DFT results

- tetragonal EuIO4Sb2 in P4/mmm: the free ion's multiplets free-ion μ_eff of the f ion at room temperature 3.1 μ_B
- HgSc2Se4 in P-1: r2SCAN+rVV10 shear modulus G 26 GPa, modulus of elasticity 63 GPa
- orthorhombic disodium acetylide in Immm: DFT (r2SCAN) calculated band-gap energy 3.76 eV
- cubic MgMn3Ni4 in Im-3m: DFT (r2SCAN) ρ 6.99 g/cm³, cohesive energy 4.00 eV/atom, N(E_F) 0.364 per eV per atom
- hexagonal BaCa2O6 in P6_3/mcm: DFT (r2SCAN) magnetic moment 0.00 μB per atom
- tetragonal GdSbSc in P4/nmm: DFT (PBE) ρ 6.79 g/cm³, signed distance to the hull of all other phases (positive above) -40 meV per atom, cohesive energy 4.37 eV/atom, N(E_F) 0.83 per eV per atom
- rhombohedral manganese(III) bromide in R3, transition: Curie: r2SCAN+rVV10 fit to orders, Monte Carlo Curie temperature from exchange parameters fitted to energies of magnetic configurations 100 K
- tetragonal Al4CoHfIn in P4/mmm: DFT (r2SCAN) ρ 6.54 g/cm³, signed distance to the hull of all other phases (positive above) 65 meV per atom, cohesive energy 4.32 eV/atom, N(E_F) 0.31 per eV per atom
- AlB2-type yttrium disilicide: DFT (r2SCAN) magnetic moment 0.00 μB per atom
- LaCuO2 in Pa-3: DFT (PBE) ρ 6.42 g/cm³, signed distance to the hull of all other phases (positive above) 167 meV per atom, cohesive energy 5.65 eV/atom
- tetragonal BrEu2O3V in P4/nmm: DFT (PBE) magnetic moment 0.00 μB per atom
- orthorhombic titanium nitride bromide in Pca2_1, gap: HSE06, wavelength: 589, thickness: 500: r2SCAN+rVV10 with independent particles and HSE06's gap electronic contribution to the relative permittivity at the independent-particle level 4.96
- trigonal As2BeMg2 in P3m1: hybrid DFT (HSE06) calculated band-gap energy 1.65 eV
- hexagonal strontium chromate(VI) in P6_222: PBEsol, quasi-harmonic to first order PBEsol coefficient of linear thermal expansion (CLTE) at room temperature, averaged over the three axes 8.4 10⁻⁶/K, average α_L (PBEsol, 300–1000 K) 9.4 10⁻⁶/K, GGA-PBEsol mean Grüneisen coefficient at room temperature 0.72
- orthorhombic AlF5Zn in Immm: DFT (r2SCAN) ρ 3.87 g/cm³, signed distance to the hull of all other phases (positive above) 43 meV per atom, cohesive energy 4.63 eV/atom
- tetragonal O4TcTi in P-42_1m: DFT (r2SCAN) volume 10.8 Å³ per atom
- BaMo6S8 in R-3: DFT (r2SCAN) ρ 5.33 g/cm³, signed distance to the hull of all other phases (positive above) -12 meV per atom, cohesive energy 5.01 eV/atom, N(E_F) 0.20 per eV per atom
- matlockite-type lanthanum oxide chloride: hybrid DFT (HSE06) calculated minimum direct band gap 5.70 eV
- tetragonal BCo2Ga2Mn4 in I4/mmm: DFT (r2SCAN) maximum local magnetic moment 2.99 μ_B, saturation magnetization 1.55 T, unsigned degree of spin polarisation at E_F 0.0 %, E(lowest non-FM order) − E(FM) 102.6 meV per magnetic atom
- trigonal Ba2F3I in P-3m1: r2SCAN+rVV10 magnetic moment 0.00 μB per atom
- monoclinic MnRe3Ru in C2/m: DFT (r2SCAN) magnetic moment 0.00 μB per atom
- monoclinic AsCrO5 in Cc: DFT (r2SCAN) volume 14.2 Å³ per atom
- tetragonal Ba5Mn2Sn2Te3 in I4/mmm: DFT (r2SCAN) maximum local magnetic moment 4.35 μ_B, saturation magnetization 0.00 T, unsigned degree of spin polarisation at E_F 0.0 %, E(lowest non-FM order) − E(FM) -121 meV per magnetic atom
- Zn4Si2O7(OH)2·H2O in Imm2: DFT (PBE) magnetic moment 0.00 μB per atom